First-principles data

[PET-OMat-S (machine-learned potential)] Ir-Ru compound Ir₃Ru₂ (space group I4/mmm, #139): V/N = 14.2 Å³ per atom